First-principles data

Task: estimate the BEEF-vdW on rev-vdW-DF2 geometries result for an ordered monolayer of the aminosilane C14H16F17NSi (O-H* + R-SiMe2(NMe2) → O-SiMe2R* + HNMe2, R = 1H,1H,2H,2H-perfluorodecyl) on hydroxylated monoclinic ZrO2(-111), with 4.5 bridging OH per nm² (2.25 molecules per nm², 1 per cell) (remark: not checked against measurements).
Answer: energy of reaction per attached molecule starting from the unfunctionalised substrate and the gas (negative if downhill) -1.60 eV

Q: What does RPBE//r²SCAN+rVV10 give for a neutral Zn atom on In's site in (111)A-oriented InP with a clean 2×2 surface (1.80 nm² cell) (remark: r2SCAN+rVV10 missed its lab check; a carrier lies partly on the slab's underside)?
A: The segregation energy E(top atomic layer) − E(atomic layer 5) is -0.13 eV and the relative energy of the impurity in the third vs. the fifth atomic layer (negative if the third is more stable) is -0.04 eV.